| Compound | Symmetry | Method | Remark | Heat of formation [eV/atom] | observed |
|---|---|---|---|---|---|
| GaGeSb | P-3m1, #164 | r2SCAN | - | -0.07 | - |
| BP | Fm-3m | HSE06 | doubtful: it includes the strain energy of another functional's geometry | 0.76 | BP (phase not stated): formation enthalpy = -27.6 kcal/mol (298 K, crystalline, fluorine bomb calorimetry) |